Relaxed structures from a DFT study of the reaction CH3CH(CH3)OH* → CH3CH(CH3)O* + H* on Ru(0001) precovered with 4.9 C2H5 per nm²

They can include metastable forms and reference structures, such as a clean host or a free molecule. Learned potentials proposed many of the starting structures, and made any amorphous part.

A slab (C10H25Ru64), relaxed in rev-vdW-DF2 with the first 32 atoms held:
99
Lattice="10.8425 0 0 -5.4212 9.3898 0 0 0 25" pbc="T T F"
Ru 0 1.565 6
Ru 2.711 1.565 6
Ru 5.421 1.565 6
Ru 8.132 1.565 6
Ru -1.355 3.912 6
Ru 1.355 3.912 6
Ru 4.066 3.912 6
Ru 6.777 3.912 6
Ru -2.711 6.26 6
Ru 0 6.26 6
Ru 2.711 6.26 6
Ru 5.421 6.26 6
Ru -4.066 8.607 6
Ru -1.355 8.607 6
Ru 1.355 8.607 6
Ru 4.066 8.607 6
Ru 1.355 0.783 8.138
Ru 4.066 0.783 8.138
Ru 6.777 0.783 8.138
Ru 9.487 0.783 8.138
Ru 0 3.13 8.138
Ru 2.711 3.13 8.138
Ru 5.421 3.13 8.138
Ru 8.132 3.13 8.138
Ru -1.355 5.477 8.138
Ru 1.355 5.477 8.138
Ru 4.066 5.477 8.138
Ru 6.777 5.477 8.138
Ru -2.711 7.825 8.138
Ru 0 7.825 8.138
Ru 2.711 7.825 8.138
Ru 5.421 7.825 8.138
Ru 5.41 6.239 10.25
Ru 0.011 1.565 10.267
Ru 2.718 1.564 10.256
Ru 5.438 1.571 10.277
Ru 8.131 1.558 10.295
Ru -1.339 3.887 10.255
Ru 1.341 3.895 10.255
Ru 4.082 3.913 10.275
Ru 6.771 3.92 10.262
Ru -2.729 6.263 10.264
Ru 0.016 6.262 10.273
Ru 2.719 6.264 10.274
Ru -4.059 8.599 10.266
Ru -1.337 8.589 10.25
Ru 1.367 8.604 10.267
Ru 4.06 8.601 10.272
Ru 4.077 0.743 12.306
Ru 6.783 0.77 12.333
Ru 9.507 0.78 12.348
Ru 2.685 3.138 12.312
Ru 8.121 3.133 12.324
Ru -1.383 5.469 12.293
Ru 1.372 5.469 12.34
Ru 4.083 5.485 12.319
Ru -2.683 7.824 12.331
Ru 2.678 7.804 12.326
Ru 5.414 7.811 12.329
Ru 1.289 0.721 12.353
Ru 5.398 3.095 12.407
Ru 0.05 3.166 12.382
Ru 6.818 5.428 12.371
Ru -0.021 7.848 12.375
C 1.118 3.91 14.13
C 7.998 4.874 14.086
C -1.173 8.403 14.116
C -5.255 9.387 14.086
H 1.437 5.022 14.233
H -1.75 5.273 14.15
H -2.255 7.992 14.21
H 5.294 8.267 14.208
H 4.084 0.125 14.3
H 9.985 0.502 14.27
H 2.115 3.383 14.301
H 8.168 3.755 14.265
C 5.076 2.766 14.525
H 6.393 1.014 14.748
H 4.087 2.293 14.667
H 4.974 3.781 14.947
C 6.127 1.954 15.279
C 0.991 0.269 15.361
H 1.456 1.263 15.354
H 7.069 2.503 15.417
H -0.243 2.71 15.39
C 0.284 3.674 15.407
C 7.378 5.416 15.386
H -3.524 6.513 15.355
H -0.422 6.772 15.361
C -0.484 7.869 15.387
H -3.621 8.921 15.446
H -0.478 4.457 15.509
H 6.358 5.037 15.524
H 0.542 8.252 15.464
H 0.367 0.187 16.269
H 5.769 1.652 16.283
H 0.917 3.705 16.311
H -2.868 5.126 16.271
H -1.035 8.164 16.3
